DFT results

[DFT-PBEsol] MgBeZn2Te4 (Pm): hole mass (harmonic mean over directions) = 0.281 m_e, shear modulus (Hill average) = 21.74 GPa, Young's modulus (Hill average) = 56.67 GPa, highest zone-centre vibration of the computed cell = 442.2 cm⁻¹, energy of mixing from BeZnTe2 and MgZnTe2 in the Pmn21 structure = 16.39 meV/atom, Poisson's ratio (Hill average) = 0.303
[DFT-r2SCAN] YScIn2N4 (I-4m2): volume = 12.9 Å³/atom
[DFT-r2SCAN] Bi4O7 (P-1): onset of strong absorption (10 per μm) = 2.329 eV, reflectance at 589 nm = 23.87 %, refractive index at 589 nm = 2.896, extinction coefficient at 589 nm = 0.189, refractive index at 193 nm = 2.281, extinction coefficient at 193 nm = 1.637
[optPBE-vdW] Mn2CoSn(110) surface (F-43m), 4.2 Å thick film (remark: doubtful: the cells may be in different spin or electronic states, so their differences needn't come from the stated change): density of states within about 0.2 eV of the Fermi level = 0.912 states/eV per atom, spin polarisation near the Fermi level = -29.42 %, largest spin moment on one atom = 3.620 μB
[r2SCAN-L] Bi2O2Te (bismuth oxytelluride) (I4/mmm), Cl_O, sublattice concentration 1/10: calculated widest gap near the Fermi level = 0.327 eV, calculated gap between filled and empty levels = 0.000 eV
[PBEsol+SOC] Co (Fm-3m), (111) surface, 8.0 Å film: surface energy = 2.41 J/m2; vs lab value: Co (Fm-3m): mean surface energy = 2.282 J/m² (high temperature, near melting point)
[DFT-r2SCAN] La4Pt3Ni (Pmm2): lattice constant a = 3.979 Å, lattice constant b = 4.497 Å, lattice constant c = 11.07 Å
[DFT-r2SCAN] LaGaAl3(100) surface (I4mm), 4.3 Å thick film: surface energy = 1.05 J/m2
[DFT-PBEsol] ScPdNi4 (F-43m), V_Sc^0, 24-atom simulation cell: density of states within about 0.4 eV of the Fermi level = 1.504 states/eV per atom
[DFT-r2SCAN] Hf4PdCu (P4/mmm), V_Pd^0, 54-site supercell, all Δμ = 0 relative to the elemental phases: formation energy = 2.25 eV
[EV93] MgCN2, (11-20) film, about 8 Å thick, with Ba for the outermost Mg: electron affinity = 1.20 eV
[TM] modified-fluorite ruthenium oxide: density of states within about 0.4 eV of the Fermi level = 0.532 states/eV per atom
[DFT-PBEsol] In2Ga2AsSb3 (Amm2), neutral Ga vacancy (next to 2 As and 2 Sb), 32-atom cell: calculated gap between filled and empty levels = 0.000 eV
[DFT (LDA)] Nb6Mo (C2/m), (100) surface, 15.3 Å film: density of states within about 0.2 eV of the Fermi level = 1.148 states/eV per atom
[DFT-r2SCAN] Hf4Ni4Al2SbAs (I-4) (remark: doubtful): hole mass (harmonic mean over directions) = 0.900 m_e
[r2SCAN+SOC] TiRh2Al8 (Immm), V_Al^0 (next to 7 Al, 3 Rh and 1 Ti), 33-atom simulation cell: density of states within about 0.4 eV of the Fermi level = 0.399 states/eV per atom
[BLYP] La2CuZn4Al3 (P-4m2), V_Zn^0 (site 2 of 3), 30-atom simulation cell: density of states within about 0.4 eV of the Fermi level = 0.567 states/eV per atom
[r2SCAN+SOC] Ti5InBi2 (I4/mcm), (100) surface, 10.6 Å film: work function = 4.14 eV
[TASK] CdBeZnHgTe4 (I-4) (remark: doubtful): mean electron effective mass = 0.16 m_e
[mBEEF] SrCuGaSi2 (I-4m2), (100) surface, 8.5 Å film (remark: doubtful: it includes the strain energy of another functional's geometry): surface energy = 0.77 J/m2
[DFT (LDA)] Cu2Al3 (P-3m1), Ni_Cu, sublattice concentration 1/12 (remark: doubtful: it includes the strain energy of another functional's geometry): substitution energy = -1.45 eV
[rMS-RPBEl] V3GaO8 (P1), P substituting for O (site 6 of 8), 1 in 24 (remark: doubtful: the cells may differ in a second way, such as a distortion that only some of them made, so their differences needn't come from the stated change): largest spin moment on one atom = 1.298 μB
[OFR2] K3Zn2F7 (I4/mmm), Rb substituting for K (12-fold site), 1 in 6 (remark: doubtful: it includes the strain energy of another functional's geometry): substitution energy = 0.06 eV
[rMS-RPBEl] Al4PAs2Sb (I-42m), Zn_Al, sublattice concentration 1/16: calculated widest gap near the Fermi level = 1.312 eV, calculated gap between filled and empty levels = 0.000 eV